Simulation summary

Crystal & Symmetry & System & Method & Remark & Result \\
\hline
LiCdInSe3 & Cm & (010) surface, 10.5 Å film & PBEsol & - & surface energy per unit area 0.4 J m-2 \\
MgAg$_{3}$ & - & (0001) thin film, about 7 Å thick, with Zn for the outermost Ag & r2SCAN & doubtful & DOS near E$_{F}$ (about ±0.2 eV) 0.413 states/eV per atom \\
IrSnTe$_{4}$ & C2/m & (010) surface, 8.2 Å film & r2SCAN & - & DOS near E$_{F}$ (about ±0.2 eV) 0.503 states/eV per atom \\
SrFe$_{2}$NAs & Cmcm & (100) surface, 7.7 Å film & PBEsol & - & magnetic moment per atom 0.3 μB per atom \\